Calculated properties

At the HSE level, Mg on Na's site in Na3DyCl6 (P21/c) (remark: further charges may be stable; 4f levels left out) shows a transition level above valence band (+1/-1) of 6.07 eV and a transition level below conduction band (+1/-1) of 0.69 eV.

At the HSE level, K<sub>i</sub> in α-quartz silicon(IV) oxide shows a net spin moment (charge +1) of 0 μB.

At the DD-RSH-CAM level, Cl on O's site in Lu3B5O12 (Pmna) (site 4h at 0 0.24 0.07) shows a transition level above valence band (+1/-1) of 7.15 eV and a transition level below conduction band (+1/-1) of 1.84 eV.

According to HSE, Ge on C's site next to Ge on C's site in C (Fd-3m) has a net spin moment (charge +1) of 1 μB and a net spin moment (charge 0) of 0 μB.

At the r²SCAN+rVV10 level, the (010) surface of Ag2TeS3 (Cmc21) (ending in S over Te and Ag2S2, from the bulk band edges) shows an ionization potential of 5.43 eV.

According to r²SCAN, the (112) surface of Cu4TiSe4 (I-42m) (ending in Ti over 4 Se and, on the other side, ending in 4 Cu over 4 Se) has a mean surface energy of 0.51 J/m², an empty surface states below conduction bottom of 0.79 eV and a mean tensile surface stress averaged over directions of -0.1 N/m.

At the r²SCAN level, a random substitutional alloy of BaTi<sub>x</sub>Sn<sub>1−x</sub>O<sub>3</sub> (x = 0.095) (Pm-3m, no. 221) shows a mean nearest neighbour distances (Ti–O) of 2.00 Å and a mean nearest neighbour distances (Sn–O) of 2.07 Å.

At the r²SCAN level, the (001) surface plane of ZrCuGe<sub>2</sub> (P4/nmm, no. 129) (terminated by Zr over Ge and, on the other side, terminated by 2 Ge over Zr) shows a mean surface energy of 1.81 J/m² and a mean tensile surface stress averaged over directions of -0.2 N/m.

According to r²SCAN with HSE06 band edges, V<sub>Li</sub> in Li<sub>8</sub>Nb<sub>2</sub>O<sub>9</sub> (P-1, no. 2) (2i site at (0.45, 0.12, 0.26)) has a transition level above valence band (0/-1) of 1.46 eV and a transition level below conduction band (0/-1) of 3.48 eV.

According to r²SCAN, the V<sub>La</sub>–Hf<sub>La</sub> pair in hexagonal lanthanum sesquioxide (P-3m1, no. 164) has a metastable transition level above valence band (0/-1) of 1.24 eV and a metastable transition level above valence band (-1/-2) of 0.42 eV.

At the r²SCAN with HSE06 band edges level, Nd<sub>Ta</sub> in γ-tantalum oxide nitride (4i site at (0.1, 0, 0.21), under the growth conditions most favorable for the defect) shows a formation energy with Fermi level at valence band top (charge +2) of 4.83 eV, a formation energy with Fermi level at valence band top (charge +1) of 4.42 eV, a formation energy with Fermi level at valence band top (charge 0) of 5.52 eV, a formation energy with Fermi level at valence band top (charge -1) of 7.58 eV and a formation energy with Fermi level at valence band top (charge -2) of 8.68 eV.

According to r²SCAN+U, the (100) surface plane of BiMnGaO<sub>5</sub> (Pbam, no. 55) (terminated by BiO<sub>2</sub> over GaO<sub>2</sub>) has a moment within spheres of topmost atoms (Mn) of 2.54 μB.

At the HSE level, the H<sub>i</sub>–N<sub>O</sub> pair in corundum (aluminum(III) oxide) (remark: N_O–H_i(+4) may not be converged; the host may rearrange around N_O–H_i(+4)) shows a transition level above valence band (+4/+2) of 0.63 eV and a transition level below conduction band (+4/+2) of 7.48 eV.

At the r²SCAN+rVV10 with HSE06 band edges level, Ba<sub>Sc</sub> in BaSc<sub>2</sub>Te<sub>4</sub> (Pnma, no. 62) (4c (0.06, 0.25, 0.39)) shows a transition level above valence band (0/-1) of 0.02 eV and a transition level below conduction band (0/-1) of 1.02 eV.

According to r²SCAN+rVV10 with HSE06 band edges, Br<sub>Se</sub> in As<sub>2</sub>Se<sub>3</sub> (diarsenic triselenide) (Pnma, no. 62) (4c site (0.37, 0.25, 0.56), most favorable growth conditions for this defect) (remark: The perfect crystal gains by a distortion that a defect or a carrier set off in another calculation, so it is probably unstable at 0 K, and these numbers are for the undistorted form) has a formation energy with Fermi level in mid gap of 0.57 eV.

According to r²SCAN+U, the (100) surface of Ni2SiO4 (Fd-3m) (ending in half a plane of Ni2O4 over Si, Ni2O4, Si, Ni2O4, Si, Ni2O4 and Si) has a surface energy of 1.62 J/m2.

At the r²SCAN with HSE06 band edges level, Ge<sub>Sb</sub> in Sr<sub>3</sub>Ga<sub>3</sub>SbSi<sub>2</sub>O<sub>14</sub> (P321, no. 150) (remark: further charges may be stable) shows a unpaired electrons (charge 0) of 1 and a unpaired electrons (charge -1) of 0.00.

According to r²SCAN with HSE06 band edges, N<sub>Se</sub> in Al<sub>2</sub>Se<sub>3</sub> (dialuminum triselenide) (Cc, no. 9) (Wyckoff site 4a, x = 0.36, y = 0.41, z = 0.12) (remark: further charges may be stable) has a zero phonon line (electron capture at charge 0) of 2.24 eV, a relaxation energy (electron capture at charge 0) of 0.52 eV, a mean phonon energy (electron capture at charge 0) of 35 meV, a lower bound on the Huang Rhys factor (electron capture at charge 0) of 14.6, a classical barrier to nonradiative capture (electron capture at charge 0) of 1.43 eV and an emission peak if radiative (electron capture at charge 0) of 1.72 eV.

According to r²SCAN+rVV10 with HSE06 band edges, Sn<sub>As</sub> in SiAs<sub>4</sub>Se<sub>8</sub> (F-43m, no. 216) (optimal growth conditions for forming the defect) has a formation energy with Fermi level at valence band top (charge +1) of -0.15 eV, a formation energy with Fermi level at valence band top (charge 0) of 0.42 eV and a formation energy with Fermi level at valence band top (charge -1) of 1.13 eV.

At the r²SCAN with HSE06 band edges level, Zr<sub>Y</sub> in RbYO<sub>2</sub> (R-3m, no. 166) (optimal growth conditions for forming the defect) (remark: further charges may be stable) shows a formation energy with Fermi level in mid gap of -0.77 eV.

According to r²SCAN with HSE06 band edges, a substitutional vanadium impurity at the Cu site in SrCuAs (P6<sub>3</sub>/mmc, no. 194) (optimal growth conditions for forming the defect) (remark: further charges may be stable) has a formation energy with Fermi level in mid gap of 1.50 eV.

According to HSE, Nb on Hf's site in HfZr3O8 (P1) has a transition level above valence band (+1/0) of 3.69 eV, a transition level below conduction band (+1/0) of 1.87 eV, a transition level above valence band (0/-1) of 4.24 eV and a transition level below conduction band (0/-1) of 1.32 eV.

According to r²SCAN, the (10-1) surface of Cu2(PO4)F (C2/c) (ending in O over CuO) has an empty surface states below conduction bottom of 0.21 eV and a tensile surface stress averaged over directions of 2.2 N/m.

According to HSE, P diffusing interstitially in HfO<sub>2</sub> (hafnium(IV) oxide) (polar orthorhombic, -1 charge state) (remark: this method missed its lab check) has a migration barrier (along [1 0 0]) of 0.67 eV.